At the LAK on r²SCAN geometries level, a Ga atom (bonded to 4 O at 1.84 to 1.94 Å) in a-In–Ga–Zn–O with cation ratio In:Ga:Zn = 1:3:2 (quenched, defect-free, sample ID 1) (remark: such values missed their lab check; a learned potential made the glass) shows a C_Q (e²qQ/h) of ⁷¹Ga of 16.5 MHz.
At the HSE06 on r²SCAN geometries level, a Ga atom (bonded to 5 O; 3.44 Å from the defect) at an O vacancy (charge 0; the missing O was bonded to 1 In and 2 Ga; nearest metals Ga at 1.7 Å, In at 1.9 Å, Ga at 2.4 Å, In at 3.3 Å and Ga at 3.4 Å) in a-InGaZnO$_4$ model prepared by cooling at 3 K/ps (remark: such values missed their lab check; a learned potential made the glass) shows a C_Q (e²qQ/h) of ⁷¹Ga of -9.8 MHz.
According to HSE06 on r²SCAN geometries, a Ga atom (bonded to 5 O; 3.78 Å from the defect) at an O vacancy (charge 0; the missing O was bonded to 1 In and 2 Ga; nearest metals Ga at 1.5 Å, Ga at 1.6 Å, In at 2.3 Å, In at 3.5 Å and Ga at 3.6 Å) in amorphous InGaO_x (In/Ga = 1/1) (remark: such values missed their lab check; a learned potential made the glass; includes a lasting rearrangement of the glass) has a C_Q (e²qQ/h) of ⁷¹Ga of 13.7 MHz.
At the LAK on r²SCAN geometries level, a Ga atom (bonded to 5 O; 3.22 Å from the defect) at an O vacancy (charge +2; the missing O was bonded to 3 Ga; nearest metals Ga at 2.6 Å, Ga at 2.8 Å, Ga at 2.8 Å, Ga at 3.0 Å and Ga at 3.2 Å) in Ga$_2$O$_3$ in the amorphous state (remark: such values missed their lab check; a learned potential made the glass) shows a C_Q (e²qQ/h) of ⁷¹Ga of -7.7 MHz.
According to LAK on r²SCAN geometries, a Ga atom (bonded to 4 O; 3.14 Å from the defect) at an O vacancy (charge +2; the missing O was bonded to 2 In and 1 Zn; nearest metals In at 2.3 Å, In at 2.4 Å, Zn at 2.8 Å, In at 2.8 Å and In at 3.1 Å) in a-In–Ga–Zn–O with cation ratio In:Ga:Zn = 2:1:2 (remark: such values missed their lab check; a learned potential made the glass) has a C_Q (e²qQ/h) of ⁷¹Ga of -9.8 MHz.
At the r²SCAN level, a Ga atom (bonded to 4 O; 3.97 Å from the defect) at an O vacancy holding one H (charge -1; as H on metal; the missing O was bonded to 3 In and 1 Ga; nearest metals Ga at 2.3 Å, In at 2.3 Å, In at 2.4 Å, In at 2.5 Å and Zn at 3.1 Å) in a-In–Ga–Zn–O with cation ratio In:Ga:Zn = 1:2:1 (remark: such values missed their lab check; a learned potential made the glass; it may ionize in a larger cell; metals trap two of the electrons, and in HSE06 such forms are almost never as stable as charge +1; includes a lasting rearrangement of the glass; the sign means little, as η is near 1) shows a C_Q (e²qQ/h) of ⁷¹Ga of 12.8 MHz and an asymmetry parameter η of the electric field gradient tensor of 0.98.
According to LAK on r²SCAN geometries, a Ga atom (bonded to 4 O; to 5 O without the defect; 2.48 Å from the defect) at interstitial H (charge -1; as H on metal; nearest metals Ga at 1.5 Å, Ga at 2.5 Å, In at 2.5 Å, Ga at 3.0 Å and Ga at 3.2 Å) in amorphous InGaO_x (In/Ga = 1/5) (remark: such values missed their lab check; a learned potential made the glass; usually not the lowest form at this charge; includes a lasting rearrangement of the glass) has a C_Q (e²qQ/h) of ⁷¹Ga of 15.8 MHz.